When the band of the symmetric Mo-C stretch of CH2 bonded to C and three Mo (mixed with the skeletal bend at CH2 bonded to C and three Mo; skeletal bend at Mo bonded to C and 10 Mo; one mode per cell) at the reacting site before the step Et* + H* → C2H6 (earlier: C2H6 dissociates at a bond to H) on clean (110) surface of molybdenum (slab model with a cell area of 1.1 nm²) is calculated with rev-vdW-DF2 (remark: not checked against measurements), the IR band intensity per simulation cell (electric field along the surface normal) is 0.0 km/mol.